Simulation summary

- RuPt2Ni2Al5 (P4mm), (110) surface, 8.5 Å film: TASK DOS within ~0.2 eV of E_F 0.394 states/eV per atom
- SrMg2PtGe (strontium magnesium platinum germanide) (I4mm, no. 107), (1 0 0) surface plane, 8.8-Å-thick slab: optB88-vdW DOS within ~0.2 eV of E_F 0.548 states/eV per atom
- WMo4Ge10 (Fmmm), (010) surface, 8.2 Å film: r²SCAN DOS within ~0.2 eV of E_F 0.549 states/eV per atom
- (1 1 0) intermetallic V5Pd7 surface (C2/m, no. 12), 10.3-Å-thick slab: r²SCAN DOS within ~0.2 eV of E_F 0.967 states/eV per atom
- (0 0 1) intermetallic Ag2Zn8Ga surface (C2/m, no. 12), 12.7-Å-thick slab: GGA-PBEsol DOS within ~0.2 eV of E_F 0.270 states/eV per atom
- (0 1 0) RhGeO4 surface (Cmmm, no. 65), 12.6-Å-thick slab: GGA-PBEsol DOS within ~0.2 eV of E_F 0.511 states/eV per atom
- (3 1 1) intermetallic PtAg3 surface (Pm-3m, no. 221), 7.3-Å-thick slab: HSE03 DOS within ~0.2 eV of E_F 0.270 states/eV per atom
- Zr2S (zirconium sulfide) (P-3m1, no. 164), (11-20) surface plane, 14.1-Å-thick slab: r2SCAN+SOC DOS within ~0.2 eV of E_F 0.598 states/eV per atom
- HfCuGe2 (hafnium copper germanide) (P4/nmm, no. 129): MS-B86bl DOS within ~0.2 eV of E_F 0.371 states/eV per atom
- (1 0 1) intermetallic Ag7Cu3 surface (P4/mmm, no. 123), 8.4-Å-thick slab: HSE DOS within ~0.2 eV of E_F 0.268 states/eV per atom
- (1 0 1) intermetallic NiAuSn4 surface (P4/mmm, no. 123), 11.2-Å-thick slab: BEEF-vdW (remark: doubtful) DOS within ~0.2 eV of E_F 0.471 states/eV per atom
- TiCo2Si, (110) film, about 8 Å thick, with Ni for the outermost Co: HSEsol DOS within ~0.2 eV of E_F 0.151 states/eV per atom, spin polarization ratio near the Fermi energy 39.99 %